crystal; space group; system; method; remark; result
HexSH adsorbed on α-cristobalite SiO2(101) with 4.9 single silanols per nm²; -; molecular adsorbate, areal density 0.61 nm⁻²; RPBE-D3//r2SCAN+rVV10; the same calculation in r2SCAN+rVV10 missed its lab check; adsorption energy (negative if bound) -0.75 eV
otherwise uncovered (2×1) Si(001) with SB steps in the rebonded configuration; -; reaction Cl* + H* → HCl(g) (recombinative desorption) at two neighbouring rebonded atoms at a step's foot (Si-Cl and Ge-H), A = 4.73 nm² per surface cell; rev-vdW-DF2//r2SCAN+rVV10; "not checked against measurements; a structure isn't fully relaxed; the steps were kept buckled, though a level form with spins is lower in some methods"; reaction energy ΔE_r to the isolated products 2.27 eV
NH2/NH-terminated amorphous Si3N4 (4.3 NH2/nm², 4.3 NH/nm²); -; "reaction [C4H10O3Si]H* + Ru(EtCp)2 → [C4H10O3Si]Ru(EtCp)* + EtCpH (Ru(EtCp)2 = bis(ethylcyclopentadienyl)ruthenium) at a full inhibitor layer of butyltrihydroxysilane (bound by Si(nBu)(OH)3 + NH2* → SiC4H11O3* + NH3; 3.4 per nm²), less one molecule per cell,, A = 1.16 nm² per cell"; r2SCAN+rVV10; "one patch of a glass that a learned potential made; the reference layer relaxed to a lower form; the slab has a lower form"; "transition-state H–C distance (reacting atoms) 1.32 angstrom; transition-state Ru–O distance (reacting atoms) 2.18 angstrom; transition-state O–H distance (reacting atoms) 1.28 angstrom; reacting Ru-C distance at the transition state, shortest of 5 2.27 angstrom; TS Ru–C distance (reacting, longest of 5) 3.07 angstrom"
wurtzite GaN; P63mc, #186; Mn-for-Ga substitution, charge 0, spin 2, about C3v symmetry, nucleus: Ga with 4 N at 1.93 to 1.96 Å, 3.19 Å from the atom with the most spin, mean of 6 alike; DD-PBE0 on HSE06 geometries; the sign means little, as η is near 1; ⁶⁹Ga quadrupole coupling constant 4.38 MHz
gaseous AsH2(vinyl); -; name: vinylarsine; ωB97M-V//ωB97X-D3(BJ); -; "As 4p component of the MO emptied upon vertical ionization 66 %; As 4s component of the MO emptied upon vertical ionization 14 %; H 1s component of the MO emptied upon vertical ionization 11 %; C 2p component of the MO emptied upon vertical ionization 8 %; rms radius of the hole orbital for vertical ionization 1.6 angstrom"
Al(CH3)2I* fragmentation step giving Al(CH3)I* + CH3* on an Mo(111) slab; -; -; RPBE//rev-vdW-DF2; -; "activation energy from the adsorbed reactant 0.58 eV; apparent activation energy relative to the gas-phase reactant -1.71 eV"
W_Si in free-standing monolayer WSi2N4; -; -; r2SCAN+rVV10; "an unsure charge correction; such values missed their lab check"; "(−/2−) charge transition level above the VBM 2.81 eV; (−/2−) charge transition level below the CBM -0.57 eV; ε(-1/-2) − E_vac -2.40 eV"
Al(C2H5)F2 adsorbed on the Al/Co-terminated CoAl(110) surface; -; -; detailed balance with unit sticking on RPBE//rev-vdW-DF2; the same calculation in rev-vdW-DF2 missed its lab check on binding energies; "log10 of the rate constant for desorption in s⁻¹ at 200 °C 8.8; log10 of the rate constant for desorption in s⁻¹ at 300 °C 10.4; log10 of the rate constant for desorption in s⁻¹ at 400 °C 11.4"